Within harmonic transition-state theory on RPBE//rev-vdW-DF2, the reaction Ru(cod)(CO)3* → Ru(cyclo[CCH2CH2CHCHCH2CH2CH])(CO)3* + H* on Ru(0001) (cod: 1,5-cyclooctadiene) (remark: a ligand is bound by another atom than usual; an adsorbate's ring lies on the surface, and has nearly left its metal) is found to have a log10 of the reverse reaction rate per site in s⁻¹ at unit coverages and 300 °C of 6.0.
Within RPBE on r2SCAN geometries, Ag_i in molybdenum monocarbide (P-6m2, hexagonal) (remark: not checked against measurements; it pushes an atom of C off its site) is found to have a dissolution energy of Ag, referenced to bulk Ag of 11.25 eV.
Within BEEF-vdW on rescaled rev-vdW-DF2 geometries, subsurface interstitial H under the ferromagnetic Co(0001) surface (the most weakly bound atom of an adsorbed layer of 10.5 H atoms/nm² (5 per cell), with the others left on the surface, most stable site up to 2.15 Å deep) (remark: the same calculation in rev-vdW-DF2 missed its lab check on pure metals) is found to have an energy relative to adsorbed H of 0.59 eV.
The band of the La-O stretch of O bonded to Hf and two La (mixed with the Hf-Cl stretch of Cl bonded to Hf; one mode per cell) at the reacting site after the step HfCl4 → HfCl3* + Cl* on bare (0001) surface of hexagonal La2O3 (in-plane cell area of 1.2 nm²) was studied in r2SCAN+rVV10 (remark: other bonds also changed, which the equation doesn't show; the product may have lower forms), where its average length of the stretching bonds equals 2.536 Å and its Cartesian interatomic force constant along the bond equals 1.3 eV/Å².
Ni_B in Al7BN8 (Cm, monoclinic) (atomically ordered alloy) was studied in DD-RSH-CAM (remark: less sure for a partly filled d or f shell; a charge may not be stable; this method missed its lab check), where its E(0/3+) - E_VBM equals 0.28 eV, its E_CBM - E(0/3+) equals 5.61 eV, its E(2-/-) - E_VBM equals 5.87 eV and its E_CBM - E(2-/-) equals 0.03 eV.
Within rev-vdW-DF2//r2SCAN+rVV10, the reaction Zr* + 4 CH3SH(g) → Zr vacancy holding 4 H + Zr(SCH3)4(g) at a top Zr atom (originally bonded to 6 O) on unmodified (-111) face of monoclinic-phase ZrO2 (surface area of 1.33 nm² per cell) (remark: r2SCAN+rVV10 missed its lab check on which materials etch) is found to have an overall reaction energy per removed atom of 1.14 eV.
Within r2SCAN on HSE06 geometries, the O_N-Zr_Al complex in aluminium nitride (charge 0, spin 1, about Cs symmetry, nucleus: N with 4 Al at 1.91 to 1.93 Å and 1 Zr at 2.69 Å, 2.69 Å from the atom with the most spin) (remark: the ground state is unsure; in a test radical the isotropic part was over 25% off the all-electron value) is found to have an isotropic ¹⁴N hfcc of 11.7 MHz and a nitrogen-14 anisotropic hyperfine parameter (A∥ − a)/2 of -0.88 MHz.
Within LAK on r2SCAN geometries, an O atom (bonded to 1 In and 3 Zn; 3.29 Å from the defect) at an O vacancy holding one H (charge -1; as H on metal; the missing O was bonded to 2 In and 2 Zn; nearest metals Zn at 1.8 Å, Zn at 1.9 Å, In at 2.1 Å, In at 2.6 Å and Zn at 3.7 Å) in amorphous indium gallium zinc oxide with an atomic ratio of In:Ga:Zn = 3:1:1 (remark: such values missed their lab check; a learned potential made the glass; it may ionize in a larger cell; metals trap two of the electrons, and in HSE06 such forms are almost never as stable as charge +1) is found to have a ¹⁷O quadrupolar coupling constant C_Q of 1.08 MHz.
the breaking of the Si-N bond by F⁻(aq) in silicon nitride modeled as the cluster SiF3-N(SiH3)2 (associative pathway, 4 additional explicit waters, etchant concentration 1 mol/L) was studied in r2SCAN-D4/SMD//B3LYP-D4 (remark: this method missed its lab check), where its G_rel of the 4th TS (Si–N bond-breaking step, 25 °C, separated reactants as reference) equals -38.0 kJ/mol and its G_rel of the product complex (25 °C, reference: infinitely separated reactants) equals -63.8 kJ/mol.
SiHF3 + BH3 → SiH2F2 + BH2F (gas-phase ligand exchange) was studied in ωB97X-D3(BJ), where its Si-H bond length in the first product (bond formed by the reaction) equals 1.47 Å, its Mayer bond order of the new Si-H bond in the first product equals 0.95, its net atomic charge of Si in the first product by Hirshfeld partitioning equals 0.53 e, its interatomic distance R(B-F) of the newly created bond in the second product equals 1.32 Å, its Mayer bond order between the newly bonded B and F atoms in the second product equals 1.21 and its Hirshfeld charge on B in the second product equals 0.26 e.
Within DD-r2SCAN, the Bi_Si-Te_Si complex in elemental silicon (total magnetic moment 1 μB for q = +2 and 0 μB for q = +1) (remark: one charge is never the lowest (negative U); it has rearranged away from the named sites; the pair isn't bound at some charges; such values missed their lab check) is found to have a PL band width W(0 K) for electron capture by the +2 state of 0.08 eV.
Within RPBE, a single Ge adatom on clean NiAl(110) (remark: not checked against measurements) is found to have an energy of adsorption from the free atom (negative for stable adsorption) of -3.446 eV.
Within r2SCAN+rVV10, an isolated Ag adatom at a close-packed step edge of Ir(100) is found to have a distance to the closest Ir atom at the foot of the step of 2.78 Å, a qB at the foot of the step of 0.23 e and a magnitude of the Hirshfeld-partitioned spin moment at the step foot of 0.00 μB.
An O atom (bonded to 1 In and 2 Ga; 2.98 Å from the defect) at an O vacancy (charge +2; the missing O was bonded to 2 Ga and 1 Zn; nearest metals Ga at 1.9 Å, Zn at 2.1 Å, Ga at 2.6 Å, Ga at 3.4 Å and Ga at 3.4 Å) in amorphous In-Ga-Zn oxide (In:Ga:Zn = 1:4:1) was studied in HSE06 on r2SCAN geometries (remark: such values missed their lab check; a learned potential made the glass; includes a lasting rearrangement of the glass), where its ¹⁷O quadrupolar coupling constant C_Q equals 4.98 MHz.
Within r2SCAN+rVV10//rev-vdW-DF2, AlH2(dmap) adsorbed on Ni(111) (dmap: 1-dimethylamino-2-propoxide) (remark: the same calculation in rev-vdW-DF2 missed its lab check; some starts fell apart, so it may be short-lived) is found to have an adsorption energy (negative values indicate binding) of -2.74 eV and a formation energy E_f with respect to solid aluminum and gaseous CH4, H2O, NH3 and H2 of 1.55 eV.
B_Be in alpha-beryllia (in the q = -1 charge state) was studied in r2SCAN (remark: such values missed their lab check, which had only other elements; functionals differ on Be's initial-state shifts), where its initial-state contribution to the Be 1s XPS binding-energy shift from the pristine crystal, averaged over 2 atoms 1.8 Å from the defect centre equals -0.89 eV, its initial-state contribution to the Be 1s XPS binding-energy shift from the pristine crystal, averaged over 2 atoms 2.4 Å from the defect centre equals -0.27 eV, its initial-state contribution to the Be 1s XPS binding-energy shift from the pristine crystal, averaged over 2 atoms 2.7 Å from the defect centre equals -0.54 eV, its initial-state contribution to the Be 1s XPS binding-energy shift from the pristine crystal, averaged over 2 atoms 2.8 Å from the defect centre equals -0.49 eV, its initial-state ΔBE(Be 1s) vs. defect-free crystal (single atom at r = 3.3 Å from defect center) equals -0.97 eV and its initial-state contribution to the Be 1s XPS binding-energy shift from the pristine crystal, averaged over 2 atoms 3.4 Å from the defect centre equals -1.00 eV.